DFT results

PBEsol run on CaAg2Ga (100) surface in Pnma, orthorhombic, film thickness 7.7 Å finished: computed bandgap = 0.00 eV
r2SCAN+D3(BJ) run on BiSb3S2Se4 in Pm finished: electron band mass = 0.20 m_e
PBEsol run on Cu2FeSiSe4 in Fmm2, orthorhombic, neutral Cu-on-Fe antisite defect, 32-atom simulation cell (remark: doubtful: the moment doesn't fit the electron count, so bands are partly filled on this k-mesh) finished: computed energy of the lowest unoccupied state relative to the highest occupied state = 0.000 eV
HSE06 run on Sr2Rh3Pt in R-3m, rhombohedral, neutral missing Rh atom, 24-atom host supercell, chemical potentials taken from the elemental phases (remark: doubtful: it includes the strain energy of another functional's geometry) finished: ΔEf = 1.27 eV
r2SCAN run on CaAuGa (100) surface in C2/m, monoclinic, film thickness 7.7 Å finished: surface energy γ = 1.06 J/m^2
BLYP run on NbPd2 (010) surface in Immm, orthorhombic, film thickness 5.9 Å (remark: doubtful: it includes the strain energy of another functional's geometry) finished: surface energy γ = 1.80 J/m^2
PBEsol run on Sc2AsTe in P6_3/mmc, hexagonal, neutral missing Sc atom, 32-atom simulation cell (remark: doubtful: the average over energy may be far from the value at the Fermi level itself, and can even change the other way) finished: density of states N(E) averaged over approximately EF ± 0.4 eV = 0.401 states/eV per atom
MACE-MPA-0 (machine-learned potential) run on Cd2ZnSe3 in P3m1, trigonal, substitutional Ga impurity at the Cd site (site 2 of 2), 1 of 8 replaced finished: energy of substitution = 0.45 eV
DD-r2SCANH run on ordered Ga0.875Al0.125P in Pm, monoclinic, neutral H at an interstitial site, 32-atom simulation cell finished: computed widest band gap in the vicinity of the Fermi level = 0.983 eV, computed energy of the lowest unoccupied state relative to the highest occupied state = 0.781 eV, total magnetic moment per cell = 1 μ_B, maximum spin magnetic moment on a single atom = 0.174 μ_B
SevenNet-0 (machine-learned potential) run on Mg5Pt6Al in Immm, orthorhombic finished: ΔHf = -0.89 eV/atom
PET-MAD-S 1.6 (machine-learned potential) run on Ta3Al in Cmcm, orthorhombic finished: ΔHf = -0.15 eV/atom; vs measured: Ta3Al (phase not stated): formation enthalpy -37.2 kJ/mol (298 K, Knudsen effusion mass spectrometry)
HISS run on Cs2TcBr4I2 (100) surface in I4/mmm, tetragonal, film thickness 11.7 Å finished: computed bandgap = 0.00 eV
PBEsol run on Zr4SiC2P (11-20) surface in P-6m2, hexagonal, film thickness 5.0 Å finished: density of states N(E) averaged over approximately EF ± 0.2 eV = 0.483 states/eV per atom
PET-OMat-S (machine-learned potential) run on Ca5Sn3H in Fmmm, Cd substituting for Ca (4-fold site), 1 in 20 finished: energy of substitution = 0.82 eV
N12 run on Ti2IrSi2 (100) surface in P4/mbm, tetragonal, film thickness 12.2 Å finished: work function φ = 3.90 eV
HSE06 run on ScZrIrAg in F-43m, cubic, neutral Zr-on-Ag antisite defect, 32-atom host supercell, chemical potentials taken from the elemental phases (remark: doubtful: it includes the strain energy of another functional's geometry) finished: ΔEf = 0.78 eV